{"compound": "clean TiN(100) surface", "system": "C atom (in C2H5Zn; bonded to 2 H, C and Zn) of the adsorbed product of the step ZnEt2 → ZnEt* + Et*, 0.86 nm⁻² coverage", "method": "r²SCAN ΔSCF on r²SCAN+rVV10 geometries", "remark": "not checked against measurements; the product may have lower forms", "core-level C 1s binding-energy shift (relative to C bonded to 2 H, C and Zn in gaseous ZnEt2, after adding the adsorbate-free surface's work function) [eV]": -2.82, "initial-state part of the C 1s shift (relative to C bonded to 2 H, C and Zn in gaseous ZnEt2, after adding the adsorbate-free surface's work function) [eV]": -0.44, "final-state (screening) part of the C 1s shift (relative to C bonded to 2 H, C and Zn in gaseous ZnEt2, after adding the adsorbate-free surface's work function) [eV]": -2.38}
{"compound": "BN", "space_group": "F-43m", "system": "Si on B's site next to Si on B's site, charge 0, atom: B with 4 N at 1.57 to 1.58 Å, 2.4 Å from the defect", "method": "HSE06 ΔSCF on r²SCAN geometries", "remark": "such values missed their lab check, which had only other elements", "B 1s core-level shift relative to the perfect crystal [eV]": 0.23}
{"compound": "amorphous In-Ga oxide (In:Ga = 3:1)", "system": "Ga atom (bonded to 4 O; 2.79 Å from the defect) at interstitial H (charge -1; as H on metal; nearest metals In at 1.8 Å, In at 1.9 Å, Ga at 2.8 Å, In at 3.1 Å and In at 3.4 Å)", "method": "r2SCAN", "remark": "not checked against measurements; a learned potential made the glass; usually not the lowest form at this charge; without the cell's charged background, about 0.2 eV higher per unit of positive charge; with the core hole its sign may differ", "ΔE_B(Ga 1s, initial state) with respect to the pristine-film Ga average [eV]": 0.16, "initial-state chemical shift of the Ga 1s XPS binding energy from the same atom's defect-free value [eV]": -0.04}
{"compound": "TaF5/Al-terminated Al3Ta(110) with an F precoverage of 15.1 nm⁻²", "system": "1.4 nm² of surface per periodic cell", "method": "rev-vdW-DF2", "remark": "this method missed its lab check on clean surfaces; the surface itself rearranges; the layer rearranges into a lower form than its reference; an adsorbed state may be short-lived; the layer has a lower arrangement that the search missed; the search may have missed a lower arrangement of the layer; may include a further rebuilding of the surface; it binds differently on the clean surface", "adsorption energy relative to that on the clean surface (positive = destabilized) [eV]": 1.94}
{"compound": "Ru(10-10) with 1.1×10¹⁴ cm⁻² F adsorbed on the terrace", "system": "etch step *RuO3 + *F → RuO3F(g) (the Ru is an adatom, and takes F from the terrace), simulation cell with a 0.92 nm² cross-section parallel to the surface", "method": "r²SCAN+rVV10", "remark": "r2SCAN+rVV10's magnetism here may be an artefact", "Ru-F separation at the saddle point (bond formed in the reaction) [Å]": 2.75, "Ru-F interatomic distance at the saddle point, shorter of two bonds the reaction breaks [Å]": 1.96, "Ru-F distance at the transition state, a bond that the reaction breaks, longer of two [Å]": 3.79, "lower bound on the imaginary frequency of the transition state [cm-1]": 118}
{"compound": "clean AlAs(001) c(4×4)β", "system": "reaction GaCl(g) → GaCl* (adsorption of a growth species), calculated in a cell of 1.28 square nanometers", "method": "HSE06-D3(BJ)//r²SCAN+rVV10", "remark": "a bond of the slab itself opens; its k-points omit Γ, so the gap may be too wide", "computed gap of the thin slab with its surface states before adsorption [eV]": 1.64, "energy of the highest occupied slab level before adsorption, vacuum-referenced [eV]": -5.56, "lowest unoccupied level of the slab before adsorption, relative to vacuum [eV]": -3.92, "computed slab energy gap incl. surface states, molecule adsorbed [eV]": 1.14, "post-adsorption slab HOMO vs. E_vac [eV]": -5.58, "E_LUMO − E_vac of the slab with the molecule adsorbed [eV]": -4.44}
{"compound": "α-Ga2O3 (R-3c) with H on 1.04% of the O sites (6.5×10²⁰ cm⁻³)", "system": "periodic array of neutral dopants, at the undoped r2SCAN lattice, no spin-orbit coupling", "method": "TASK on r²SCAN geometries", "remark": "the same calculation in HSE06 missed its lab check", "electron Drude effective mass [mₑ]": 0.451, "unscreened Drude plasma energy [eV]": 1.41}
{"compound": "the first transition state in the aqueous cleavage of the Si-O bond of Si(OH)3-OSiH3 (a cluster model of SiO2) by H3PO4", "system": "2 further explicit waters, etchant at 1 mol/L, associative path; at this point: Si-O forms", "method": "B3LYP-D4/C-PCM", "remark": "a structure keeps a stray imaginary mode", "interatomic distance r(Si-O) for the bond to the departing group [Å]": 1.672, "imaginary frequency (absolute value) [cm-1]": 115, "length of the forming Si–O bond [Å]": 2.198, "angle between the forming bond and the leaving-group bond [°]": 179}
{"compound": "H_i in the interfacial region of Al2O3 on Ge(001)", "system": "6.8 Å deep on the Ge side of interface 2, lower Ge(001)/Al2O3, 2 Ge bonds at q = +1, 1 Ge bonds at q = -1", "method": "TASK", "remark": "one site in one model; the same calculation in HSE06 missed its lab check", "(+1/-1) charge transition level above the Ge VBM [eV]": 0.33}
{"compound": "gas-phase reaction Mo(CO)5(NMe3) → Mo(CO)4(NMe3) + CO", "method": "a collision-limit estimate on ωB97M(2)//PBE0-D3(BJ)", "remark": "not checked against measurements", "upper-bound log10 k(p→∞) at 200 °C, with k in s⁻¹": 1.7}
{"compound": "Ru self-diffusion along the coincidence interface of Ru(0001) with bcc Ta(110)", "system": "6:5 coincidence cell, rotation angle 19.5°, Ta strained by 0.2% and -1.8%", "method": "r2SCAN", "remark": "this method missed its lab check; an idealized interface; metastable, as the host can rebuild around the defect", "energy of formation of a Ru vacancy [eV]": 1.97}
{"compound": "HCOOH* → HCOO* + H* on Ir(111) already carrying 2.9 × 10¹⁴ PF3/cm²", "system": "1.03 nm² of surface per periodic cell", "method": "harmonic transition-state theory on r²SCAN+rVV10//rev-vdW-DF2", "remark": "the same calculation in rev-vdW-DF2 missed its lab check on clean surfaces' barriers; any barrier to entering the layer is left out", "log10 of the reactive sticking probability at 300 °C, assuming no blocking by the layer": 0.0}
{"compound": "a regular Si-O bond near the interface of HfO2 on Si(001)", "system": "0.4 Å into the Si from interface 1, the upper (001) face of Si against HfO2, total charge 0, reaction: among the atoms of Si-O + HF, a step that breaks Si-O, Hf-O, O-Hf, O-H, Hf-F, Hf-O, O-Hf, Hf-O and Hf-F and forms Si-F, O-H, O-Hf, O-Hf, Hf-O, Hf-O and O-Hf", "method": "RPBE + transition-state theory with a kT/h prefactor", "remark": "one path at one site in one model; a more direct path may be much lower; may include a change elsewhere in the stack; not checked against measurements", "base-10 logarithm of the zero-point-corrected forward rate in s⁻¹ at 125 °C": -13.6, "base-10 logarithm of the zero-point-corrected forward rate in s⁻¹ at 400 °C": -2.5}
{"compound": "amorphous SiO2 with 4.1 OH per nm²", "system": "band of the N-C stretch of CH3 bonded to N (mixed with the N-C stretch of CH2 bonded to C and N; the higher in wavenumber of 2 such; one mode per cell) at the reacting site before the step (O)2Hf(NEtMe)2* + H2O → (O)2Hf(NEtMe)(OH)* + HNEtMe (earlier: Hf(NEtMe)4 binds at O-H and loses NEtMe as HNEtMe, then the grafted group loses NEtMe as HNEtMe to another O-H), 1.5 nm² cell", "method": "PBEsol", "remark": "such values missed their lab check in r2SCAN+rVV10; one small patch, and a learned potential made the glass", "harmonic vibrational frequency [cm-1]": 1163}
{"compound": "amorphous In-Zn oxide (In:Zn = 1:1)", "system": "O atom (bonded to 2 In and 2 Zn; 2.88 Å from the defect) at interstitial H (charge -1; as H on metal; nearest metals In at 1.9 Å, Zn at 2.0 Å, In at 2.2 Å, In at 3.0 Å and In at 3.4 Å)", "method": "r2SCAN", "remark": "not checked against measurements; a learned potential made the glass; usually not the lowest form at this charge; includes a lasting rearrangement of the glass; without the cell's charged background, about 0.2 eV higher per unit of positive charge; with the core hole its sign may differ", "ΔE_B(O 1s, initial state) with respect to the pristine-film O average [eV]": -0.05, "initial-state chemical shift of the O 1s XPS binding energy from the same atom's defect-free value [eV]": -0.06}
{"compound": "zinc-blende Si0.5Ge0.5", "system": "F_i-B_Ge pair, an ordered alloy, charge -1, spin 1/2, about Cs symmetry, nucleus: Ge with 4 Si at 2.40 to 2.41 Å, 3.25 Å from the atom with the most spin", "method": "r²SCAN on HSE06 geometries", "remark": "this charge is never the stable one; probably depends on the cell's size; the isotropic part lacks core polarization", "a_iso(⁷³Ge) [MHz]": -21.8, "⁷³Ge axial hyperfine parameter b (defined by A∥ = a + 2b) [MHz]": 0.60}
{"compound": "interstitial H near the interfaces of the Hf0.5Zr0.5O2/SiO2/Si(001) structure", "system": "0.6 Å into the amorphous SiO2 from interface 2, the first interface of SiO2 with Hf0.5Zr0.5O2, bonded to 1 O at charge +1, bonded to 1 Hf at charge -1, Fermi level at the VBM of Si, against H2 molecules", "method": "r2SCAN", "remark": "one site in one model; not checked against measurements", "formation energy of the +1 charge state [eV]": 0.09}
{"compound": "rutile titanium dioxide", "system": "Cu_Ti, M_tot = 1 μ_B at q = -2, M_tot = 0 μ_B at q = -3", "method": "HISS + one-dimensional multiphonon theory with HSE06 coupling", "remark": "the carrier changes its orbital on the way; depends on the cell's size; other routes probably dominate; such values missed their lab check badly, and real capture can be far faster", "electron capture cross-section σ_n at room temperature via direct multiphonon emission, defect charge q = -2 before capture [cm²]": 1.3e-17}
{"compound": "AlH3(N(CH3)3) adsorption complex on Al/Co-terminated CoAl(110) with 6.6 CO/nm² pre-adsorbed", "system": "0.91 nm² of surface per periodic cell", "method": "rev-vdW-DF2", "remark": "this method missed its lab check on clean surfaces", "energy of adsorption (negative = exothermic) [eV]": -2.97}
{"compound": "gaseous YCl3(PMe3)⁻", "system": "doublet, anion of: trichloro(trimethylphosphine)yttrium", "method": "ωB97X-D3(BJ)", "ZPE [eV]": 3.202}
{"compound": "AlN(10-10) fully covered by OH on the top Al sites and H on the top N sites, one per site", "system": "reaction O-H* + WF6 → O-WF5* + HF (first ligand exchange), cell cross-section 0.93 nm² parallel to the surface", "method": "r²SCAN+rVV10", "transition-state Bader charge of the reacting H atom [e]": 0.71, "transition-state Bader charge of the reacting W atom [e]": 3.43, "transition-state Bader charge of the reacting F atom [e]": -0.79}
{"compound": "non-crystalline In–Ga–Zn oxide with [In]:[Ga]:[Zn] = 5:1:6", "system": "In atom (neighbours O at 2.06, 2.08, 2.11 and 2.26 Å; nearest metal In at 2.97 Å; 1.98 Å from the defect) at an O vacancy holding one H (charge 0; as H on metal; the missing O was bonded to 2 In and 2 Zn; nearest metals Zn at 1.9 Å, In at 2.0 Å, In at 2.0 Å, Zn at 2.3 Å and Zn at 3.1 Å)", "method": "LAK on r²SCAN geometries", "remark": "a learned potential made the glass; it may ionize in a larger cell; this form is never the stable one in HSE06", "l = 0 component of the spin population in the atom's PAW augmentation sphere [electrons]": 0.008, "p contribution to the atom's net spin in its projector augmented-wave (PAW) sphere [electrons]": 0.010, "d spin density integrated over the atom's PAW sphere [electrons]": 0.005}
{"compound": "4H-silicon carbide", "system": "Rh_i, 4H polytype, charge +1, spin 1, about C3v symmetry, nucleus: Si with 4 C at 1.88 to 1.89 Å, 3.78 Å from the atom with the most spin, mean of 3 alike", "method": "HSE06", "remark": "the ground state is unsure; the isotropic part lacks core polarization", "isotropic HFCC of ²⁹Si [MHz]": -12.0, "axial spin-dipolar term b of the ²⁹Si A-tensor (A∥ = a_iso + 2b) [MHz]": -1.11}
{"compound": "Ge (Fd-3m) with O on 3.12% of the Ge sites (1.4×10²¹ cm⁻³)", "system": "periodic array of neutral dopants, at the undoped r2SCAN lattice, site symmetry mm2, no spin-orbit coupling, conduction band edge taken at L", "method": "HSE06 on r²SCAN geometries", "remark": "not checked against measurements; the host is distorted throughout the cell; another form is close in energy, and other methods may prefer it; its carriers are neither clearly free nor bound; the valence band edge is ill-defined", "dopant-induced energy shift of the lowest-lying state split from the valence-band edge [eV]": -0.463, "share of the valence-band-edge spectral weight in the lowest split level [%]": 13, "change in energy with doping of the next-to-lowest level arising from valence band edge splitting [eV]": -0.381, "spectral weight of the second-lowest sublevel of the split valence band edge [%]": 25, "shift on doping of the third-lowest level of the split valence band edge [eV]": 0.044, "spectral weight of the third-lowest level of the split top of the valence band [%]": 25}